crystal	space group	theory	remark	result
B2 TiRh	Pm-3m, No. 221	SevenNet-0 (machine-learned potential)	doubtful: the cell is unstable against strain in DFT	elastic stiffness coefficient c11 178.3 GPa; elastic stiffness coefficient c12 186.2 GPa; elastic stiffness coefficient c44 37.30 GPa
Cu4PtNi2Al	R-3m	PET-OMat-S (machine-learned potential)	-	elastic stiffness coefficient c11 272.6 GPa; elastic stiffness coefficient c12 128.2 GPa; elastic stiffness coefficient c13 95.72 GPa; elastic stiffness coefficient c33 304.1 GPa; elastic stiffness coefficient c44 28.91 GPa
MnGa2SnO6	P-6m2, No. 187	PET-OMat-S (machine-learned potential)	-	elastic stiffness coefficient c11 102.8 GPa; elastic stiffness coefficient c12 276.2 GPa; elastic stiffness coefficient c13 84.59 GPa; elastic stiffness coefficient c33 190.9 GPa; elastic stiffness coefficient c44 49.07 GPa
In2O	Pn-3m, No. 224	DFT-LDA	doubtful	elastic stiffness coefficient c11 82.47 GPa; elastic stiffness coefficient c12 54.91 GPa
Co2RuSi	Fm-3m	MACE-MPA-0 (machine-learned potential)	doubtful: the cell is unstable against strain in DFT	elastic stiffness coefficient c11 160.6 GPa; elastic stiffness coefficient c12 280.3 GPa; elastic stiffness coefficient c44 -60.62 GPa
Nb2Ru3	R-3m	PET-OMat-S (machine-learned potential)	-	elastic stiffness coefficient c11 298.9 GPa; elastic stiffness coefficient c12 210.3 GPa; elastic stiffness coefficient c13 159.3 GPa; elastic stiffness coefficient c33 383.0 GPa; elastic stiffness coefficient c44 -14.64 GPa
Cs2FBr	Fm-3m	WC	doubtful: the cell is unstable against strain in DFT	elastic stiffness coefficient c11 36.34 GPa; elastic stiffness coefficient c12 5.13 GPa; elastic stiffness coefficient c44 -37.60 GPa
PbMgSSe	P3m1, No. 156	PET-OMat-S (machine-learned potential)	-	elastic stiffness coefficient c11 44.57 GPa; elastic stiffness coefficient c12 28.96 GPa; elastic stiffness coefficient c13 33.88 GPa; elastic stiffness coefficient c33 55.37 GPa; elastic stiffness coefficient c44 -3.65 GPa